Computed values

Formula; Symmetry; System; Functional; Remark; Result
clean (110)-oriented RuAl surface; -; "surface Ru atom (bonded to 6 Al and 4 Ru, and to N of the adsorbate; 0.2 Å above the adsorbate-free surface's top heavy atom) beside reacted SiH(NMe2)3 (split into C6H18N3Si (on Ru) and H (on Ru)), coverage = 1.00/nm2"; r²SCAN on r²SCAN+rVV10 geometries; other products may be lower; "Bader charge of Ru (ground state) -1.44 e; Bader charge of Ru (with the core hole, counting its charge) -1.31 e"
interstitial Ru in amorphous La2Si2O7; -; charge state 0, averaged over cells; r²SCAN; a learned potential made the glass; "Bader charge of Ru (at the start of migration) 0.20 e; net spin moment (at the start of migration) 1 μB; distance from Ru to its nearest atom (at the start of migration) 2.02 Å; strain energy of the glass (at the start of migration) 0.84 eV"
single Ru atom on suspended graphene with a hexavacancy (one C6 ring missing) whose 6 rim atoms are each saturated with one F; -; at the site where it adsorbs; r²SCAN+rVV10; -; "Bader charge of Ru 0.54 e; Hirshfeld moment of Ru 1.92 μB; net spin moment 2 μB; shortest Ru-C distance 2.02 Å"
bare Ru(0001); -; "surface Ru atom (bonded to 9 Ru, and to N of the adsorbate; 0.1 Å above the adsorbate-free surface's top heavy atom) beside intact adsorbed BuNH2, coverage 0.99 per nm²"; r²SCAN on r²SCAN+rVV10 geometries; -; "Bader charge of Ru (ground state) 0.11 e; Bader charge of Ru (with the core hole, counting its charge) -0.18 e"
HfN; Fm-3m; Ru on Hf's site at the coherent twin boundary through the cations on (111); r²SCAN; -; "Bader charge of Ru (on the site nearest the fault plane) 0.22 e; distance from Ru to its nearest atom (on the site nearest the fault plane) 2.188 Å; Bader charge of Ru (far from the fault) -0.09 e; distance from Ru to its nearest atom (far from the fault) 2.048 Å; relaxation volume (far from the fault) 4.2 Å³"
gaseous (2,4-dimethylpentadienyl)(ethylcyclopentadienyl)ruthenium (Ru(EtCp)(dmpd)); -; Ru atom (bonded to 10 C), free molecule; r²SCAN on r²SCAN+rVV10 geometries; -; "Bader charge of Ru (ground state) 0.66 e; Bader charge of Ru (with the core hole, counting its charge) 0.38 e"
Ir(111)-(2×2) with 0.25 ML of O in fcc sites; -; "Ru atom (in C5H5Ru; bonded to 5 C, and to O and 3 Ir of the surface) of the adsorbed product of the step RuCp2 → Ru(C5H5)* + C5H5*, coverage = 0.98/nm2"; r²SCAN on r²SCAN+rVV10 geometries; the product may have lower forms; "Bader charge of Ru (ground state) 0.69 e; Bader charge of Ru (with the core hole, counting its charge) 0.36 e; adsorbate's gain of Bader electrons with the core hole (which overstates the charge transfer) 1.15"
Ru adatom on monolayer 1H-MoS2 (free-standing, one S vacancy in the upper face) under 6% biaxial tension; -; as-landed position, atom supplied from below; r²SCAN+rVV10; -; "Bader charge of Ru 0.11 e; Hirshfeld moment of Ru 0.09 μB; net spin moment 0 μB; shortest Ru-S distance 2.28 Å; shortest Ru-Mo distance 2.43 Å"
α-cristobalite SiO2(101) with 4.9 single silanols per nm²; -; "Ru atom (in C7H11Ru; bonded to 5 C, and to 2 O of the surface) of the adsorbed product of the step O-H* + Ru(EtCp)(dmpd) → O-Ru(dmpd)* + EtCpH (dmpd = 2,4-dimethylpentadienyl), coverage 0.61 per nm²"; r²SCAN on r²SCAN+rVV10 geometries; the product may have lower forms; "Bader charge of Ru (ground state) 0.85 e; Bader charge of Ru (with the core hole, counting its charge) 0.66 e; adsorbate's gain of Bader electrons with the core hole (which overstates the charge transfer) 0.26"
interstitial Ru in amorphous La2O3; -; total cell charge +2, mean over cells of the lowest-energy site; r²SCAN; a learned potential made the glass; "Bader charge of Ru 0.95 e; net spin moment 2 μB"
tetragonal tungsten disilicide; I4/mmm, tetragonal; Ru dopant on a W site; r²SCAN; -; "Bader charge of Ru -0.65 e; magnetic moment of Ru 0.0 μB; relaxation volume -1.7 Å³; shortest Ru-Si distance 2.62 Å; shortest Ru-W distance 3.18 Å"
hydroxylated α-Al2O3(0001), with 15.3 bridging OH per nm²; -; "Ru atom (in C5H5Ru; bonded to 5 C, and to 3 O of the surface) of the adsorbed product of the step O-H* + RuCp2 → O-Ru(C5H5)* + CpH, coverage 0.73 per nm²"; r²SCAN on r²SCAN+rVV10 geometries; the product may have lower forms; "Bader charge of Ru (ground state) 0.90 e; Bader charge of Ru (with the core hole, counting its charge) 0.73 e; adsorbate's gain of Bader electrons with the core hole (which overstates the charge transfer) 0.38"